Q: What does r2SCAN meta-GGA give for N on Se's site in zinc-blende ZnSe (F-43m) (charge -1) (remark: such values missed their lab check, which had only other elements)?
A: The Zn 2p binding-energy shift from the defect-free crystal in the initial-state approximation (average of 4 atoms 2.0 Å from the defect center) is -0.76 eV and the Se 3d binding-energy shift from the defect-free crystal in the initial-state approximation (average of 11 atoms 3.9 Å from the defect center) is -0.40 eV.

Task: estimate the r2SCAN meta-GGA result for a silver-for-zinc substitution adjacent to a silicon-for-zinc substitution (Ag_Zn–Si_Zn) in B4 ZnO (net charge +1 e) (remark: such values missed their lab check, which had only other elements).
Answer: initial-state ΔE_B(Zn 2p) w.r.t. perfect crystal (one atom at r = 4.9 Å from defect center, higher-valued of 2 site types at this r) 0.68 eV